We ran r2SCAN on NbCrC(100) in #129 (7.7 Å film) and found that its DOS near E_F (about ±0.2 eV) is 0.730 states/eV per atom.

When epsilon-GaTe in #187 is calculated with r2SCAN, the calculated largest E_g near the Fermi energy is 0.708 eV and the calculated HOMO-LUMO gap is 0.708 eV. Experimentally, GaTe (C2/m) has a band gap of 1.69 eV (298 K).

When InCl(001) in #63 (6.7 Å film) is calculated with HSE06@PBE, the CBM depth below vacuum is 3.0 eV.

We ran PET-OMat-S (machine-learned potential) on a neutral silicon vacancy (V_Si) in RbAlSiO₄ in #173 (42-atom cell, from the pure elements) and found that its energy of formation is 15.7 eV.